## B2NP (space group I-42d, No. 122), under biaxial strain of -3.6% in the (001) plane, other dimensions fixed
DFT (r2SCAN) results
elastic strain energy: 47.44 meV atom⁻¹
avg. in-plane stress (+ = tension): -26.00 GPa

## ordered Mg0.5Cd0.5Se (space group P-4m2, No. 115), under biaxial strain of -3.6% in the (001) plane, other dimensions fixed
MACE-MPA-0 (machine-learned potential) results
elastic strain energy: 22.99 meV atom⁻¹
avg. in-plane stress (+ = tension): -3.845 GPa

## Cs3K2AuSb2 (space group R-3m, No. 166), +1.2% (0001) biaxial strain
DFT (r2SCAN) results
elastic strain energy: 1.481 meV atom⁻¹
avg. in-plane stress (+ = tension): 0.466 GPa

## ordered In0.5Al0.5As0.75Sb0.25 (space group R3m, No. 160), uniaxial [1-100] strain of +1%
rev-vdW-DF2 results
elastic strain energy: 0.362 meV atom⁻¹
uniaxial stress (tension positive): 0.570 GPa

## In4AsPSb2 (space group Cm), +2.4% shear strain between [010] and [100]
DFT (r2SCAN) results
elastic strain energy: 1.130 meV atom⁻¹
shear component of the stress tensor: 0.486 GPa

## AuAgCl6 (space group R-3, No. 148), -1.5% (0001) biaxial strain
PBEsol+D3(BJ)-ATM results
elastic strain energy: 0.991 meV atom⁻¹
avg. in-plane stress (+ = tension): -0.510 GPa

## Ti4Co3Cu (space group Pmmm), +1.5% shear strain between [100] and [010]
PET-OMat-S (machine-learned potential) results
elastic strain energy: 0.588 meV atom⁻¹
shear component of the stress tensor: 0.927 GPa

## NaLi2AcP2 (space group P-3m1, No. 164), -1.5% (0001) biaxial strain
DFT-PBEsol results
elastic strain energy: 3.549 meV atom⁻¹
avg. in-plane stress (+ = tension): -1.959 GPa

## delafossite AgAlO2 (space group R-3m), +2.4% biaxial strain in the (10-10) plane
DFT (r2SCAN) results
elastic strain energy: 16.13 meV atom⁻¹
avg. in-plane stress (+ = tension): 9.282 GPa

## SrO2 (space group Cmcm), +2.25% uniaxial strain along [001], other dimensions held
DFT-PBEsol results
elastic strain energy: 4.162 meV atom⁻¹
uniaxial stress (tension positive): 3.343 GPa

## ordered MgSnP1.5As0.5 (space group C2, No. 5), +0.75% (001) biaxial strain
PBEsol+D3(BJ) results
elastic strain energy: 0.768 meV atom⁻¹
avg. in-plane stress (+ = tension): 0.661 GPa

## Mo2P3 (space group P-6m2, No. 187), +2.25% (0001) biaxial strain
PET-MAD-S 1.6 (machine-learned potential) results
elastic strain energy: 14.23 meV atom⁻¹
avg. in-plane stress (+ = tension): 6.506 GPa

## Sb2Se2Te (space group R-3m, No. 166), uniaxial [11-20] strain of -1%
r2SCAN+D3(BJ) results
elastic strain energy: 0.583 meV atom⁻¹
uniaxial stress (tension positive): -0.648 GPa

## Ca3SnF2 (space group Cmcm, No. 63), +0.8% (001) biaxial strain
DFT (r2SCAN) results
elastic strain energy: 0.721 meV atom⁻¹
avg. in-plane stress (+ = tension): 0.625 GPa

## In2Ga4AlP7 (space group Imm2, No. 44), uniaxial [100] strain of +2%
GFN1-xTB (tight binding) results
elastic strain energy: 2.563 meV atom⁻¹
uniaxial stress (tension positive): 1.770 GPa

## K2CdSnS4 (space group I-42m, No. 121), under biaxial strain of +1.5% in the (110) plane, other dimensions fixed
PET-MAD-S 1.6 (machine-learned potential) results
elastic strain energy: 2.574 meV atom⁻¹
avg. in-plane stress (+ = tension): 1.051 GPa

## ilmenite MgTiO3, +2% (11-20) biaxial strain
PET-OMat-S+D3(BJ) (machine-learned potential) results
elastic strain energy: 7.284 meV atom⁻¹
avg. in-plane stress (+ = tension): 5.503 GPa

## wurtzite MgSe, +2.4% (11-20) biaxial strain
r2SCAN-L results
elastic strain energy: 6.972 meV atom⁻¹
avg. in-plane stress (+ = tension): 1.915 GPa

## ordered Ge0.75Si0.25 (space group Pmma, No. 51), +1.5% (010) biaxial strain
Tersoff (force field) results
elastic strain energy: 5.468 meV atom⁻¹
avg. in-plane stress (+ = tension): 2.598 GPa

## Be2CdZn2S5 (space group R3m, No. 160), +1% (11-20) biaxial strain
r2SCAN+D4 results
elastic strain energy: 1.815 meV atom⁻¹
avg. in-plane stress (+ = tension): 1.577 GPa

## YAlO3 (space group Pnma), -0.8% biaxial strain in the (001) plane
mBEEF results
elastic strain energy: 1.739 meV atom⁻¹
avg. in-plane stress (+ = tension): -3.051 GPa

## CsRbLiInH6 (space group P3m1, No. 156), +0.8% (0001) biaxial strain
PET-MAD-S 1.6 (machine-learned potential) results
elastic strain energy: 0.305 meV atom⁻¹
avg. in-plane stress (+ = tension): 0.344 GPa

## rock-salt YN (space group Fm-3m, No. 225), applied [001]–[110] shear of +1.2%
DFT-PBEsol results
elastic strain energy: 0.816 meV atom⁻¹
shear component of the stress tensor: 1.531 GPa

## HfRhNiCu (space group Pmmm, No. 47), +0.8% (001) biaxial strain
PET-OMat-S (machine-learned potential) results
elastic strain energy: 1.598 meV atom⁻¹
avg. in-plane stress (+ = tension): 2.330 GPa